r2SCAN+rVV10 predicts that wurtzite-type AlN with beryllium substituted on 16.7% and silicon on 16.7% of the cation sites (stress-free, Al₃₂Be₈Si₈N₄₈ SQS supercell, one configuration) has a mean N bond length of 1.836 Å.
optB88-vdW on rev-vdW-DF2 geometries gives an ordered monolayer of the carboxylic acid C12H25NO2 (R-COOH → RCOO* + ½ H2, R = 11-aminoundecyl) on pristine Co(0001) (molecular coverage 5.44 nm⁻², 2 per periodic cell) (remark: this kind of calculation missed its lab check; such changes were mostly too negative; noisy by about 0.05 eV) a ΔWF upon coating of -2.30 eV.
r²SCAN gives bromine trapped by the silicon vacancy in RhSi in Pnma (Br adjacent to 6 Rh and 4 Si) a minimum Br-Rh distance of 2.51 Å, a minimum Br-Si distance of 2.86 Å and a Br–vacancy distance (vacancy on the nearest ideal Si site) of 0.12 Å.
LAK on r2SCAN geometries predicts that a Ga atom (bonded to 4 O at 1.82 to 1.90 Å) in a-Ga-Zn-O (cation ratio Ga:Zn = 1:2) (pristine structure from quench run 4) (remark: such values missed their lab check; a learned potential made the glass) has a C_Q(⁷¹Ga) of 21.3 MHz.
r²SCAN predicts that Si on C's site next to interstitial N in 4H-SiC in P63mc (in its lowest form at each charge) (remark: not checked against measurements) has a P_min (q = +1, EF at VBM), lowest principal value of the elastic dipole tensor Pij (P > 0 for expansion) of 6.7 eV, an elastic dipole P_mid (intermediate eigenvalue, positive for outward expansion of the crystal), charge +1, EF = VBM of 28.6 eV and a most positive principal value of the elastic dipole tensor for charge state +1, Fermi level pinned at the VBM (positive for an expansive defect) of 43.6 eV.
r2SCAN+rVV10 predicts that the reaction HCl(g) → Cl* + H* (dissociative adsorption; Cl goes to the In adatom and H to the In rest atom) at an adatom and the nearest rest atom (bare In and bare In) on clean InN(0001)-(2×2) with In adatoms (1.30 nm² surface cell) (remark: the path was followed in a higher electronic state; the surface has already gained unpaired spins) has a ZPE contribution to the surface reaction barrier Ea, referenced to the adsorbed reactant of -0.05 eV and a ZPE(adsorbed state before reaction) − ZPE(separated reactants) of 0.01 eV.
r²SCAN predicts that Si-site Sn at the (131) twin boundary in the C54 phase of TiSi₂ (substituting on the most open Si site, one solute atom per 0.73 nm², with a the shortest axis and c the longest) (remark: not checked against measurements) has an energy change on moving the solute from a substitutional site in bulk TiSi₂ to the segregation site of -0.07 eV.
r²SCAN gives the Vac_As-Te_As associate in CuAu-type InGaAs₂ (ordered model with indium and gallium on alternate (001) planes (actual alloy mostly disordered), defect charge +2) (remark: such values missed their lab check, which had only other elements; one k-point can split like atoms by about 0.3 eV) a Ga 2p initial-state CLS (binding-energy scale, perfect-crystal reference) of one atom at a distance of 4.9 Å from the defect centre of 0.84 eV.
r²SCAN gives a Ga atom (bonded to 4 O; 3.50 Å from the defect) at an O vacancy (charge +2; the missing O was bonded to 1 Ga and 2 Zn; nearest metals Ga at 2.2 Å, Zn at 2.4 Å, Zn at 2.6 Å, Ga at 3.2 Å and Ga at 3.5 Å) in amorphous In-Ga-Zn oxide (In:Ga:Zn = 1:4:1) (remark: such values missed their lab check; a learned potential made the glass; includes a lasting rearrangement of the glass) a C_Q(⁷¹Ga) of 10.6 MHz and a ηQ of 0.88.
optB88-vdW//rev-vdW-DF2 gives the reaction Rh(acac)(CO)2* + H* → Rh(CO)2* + Hacac* on Rh(211) precovered with 11.2 H per nm² (1.78 nm² cell, Hacac: acetylacetone (enol), acac: acetylacetonate) (remark: the same calculation in rev-vdW-DF2 missed its lab check on clean surfaces' barriers; the barrier may be too low, as DFT didn't follow the whole path; DFT didn't follow the whole path) an energy barrier measured from the isolated adsorbed reactants of 0.41 eV.
LAK on r2SCAN geometries gives an O atom (bonded to 2 In and 2 Ga at 1.89 to 2.31 Å) in a-In-Ga-O (cation ratio In:Ga = 1:1) (pristine structure from quench run 8) (remark: such values missed their lab check; a learned potential made the glass; the sign means little, as η is near 1) a ¹⁷O quadrupolar coupling constant C_Q of 2.90 MHz.
r2SCAN+rVV10 on rev-vdW-DF2 geometries predicts that an ordered monolayer of the phosphonic acid C12H27O3P (R-PO(OH)2 → RPO3H* + ½ H2, R = dodecyl) on clean TiC(100) surface (molecular coverage 4.29 nm⁻², 2 per periodic cell) (remark: this kind of calculation missed its lab check; such changes were mostly too negative) has a ΔWF upon coating of -0.22 eV.
HSE06 ΔSCF predicts that an Al atom (bonded to 5 O at 1.76 to 2.04 Å; 2.2 Å from the defect's centre; 2.5 Å into the amorphous Al2O3 from the interface) at an O vacancy (charge +2; 1.9 Å into the amorphous Al2O3 from the interface) in a stack of amorphous Al₂O₃ film on amorphous InGa₃Zn₂O₈ (remark: atoms' shifts narrowly missed their lab check; one small model of the interface; the frozen core made Al's shifts 12% off in test molecules) has an EB − ⟨EB⟩ for Al 2p (average taken inside the amorphous Al₂O₃ without the defect) of 1.45 eV.
r²SCAN gives ZnO:Tl (P63mc, [Tl] = 2.6×10²¹ cm⁻³, 6.25% of Zn sites) (periodically repeated neutral dopants, lattice constants fixed at the undoped r2SCAN values, no SOC) (remark: not checked against measurements) a mean energy of the Tl s level in the conduction band (above the valence band edge) of 1.85 eV, a bottom of the Tl s level in the conduction band (above the valence band edge) of 1.36 eV, a top of the Tl s level in the conduction band (above the valence band edge) of 2.12 eV, a filling of the Tl s level in the conduction band of 37 % and a share on Tl of the Tl s level in the conduction band of 32 %.
r2SCAN molecular dynamics gives one impact of a neutral 50 eV Ar atom on chlorinated HfO₂(-111) (monoclinic) with 2.3 terminal Cl and 6.9 bridging Cl per square nanometre (incident at 90° to the surface plane, undeflected path 0.48 Å from Cl and 1.72 Å from Hf, respectively 1.1 Å above and 0.6 Å below the highest host atom, depth positive below that atom, target temperature 0 K) (remark: one trajectory, not a mean) a net potential-energy increase ΔEp after 39.7 fs of 12.99 eV, a net potential-energy increase ΔEp after 92.7 fs of 31.46 eV, a net potential-energy increase ΔEp after 131.1 fs of 28.52 eV, a net potential-energy increase ΔEp after 165.2 fs of 23.80 eV, a net potential-energy increase ΔEp after 201.2 fs of 24.20 eV and a net potential-energy increase ΔEp after 241.3 fs of 21.62 eV.
HSE06-D3//r2SCAN+rVV10 gives SF₆ on hydroxylated bixbyite Y₂O₃(111) with 3.1 bridging OH per nm² (coverage 0.52 per nm², reacted: split into SF3 (unbound) and 3 × F (on Y), 3 S-F bonds opened) (remark: not checked against measurements; other products may be lower) an E_ads for reactive adsorption from the gas phase (negative if exothermic) of 0.34 eV.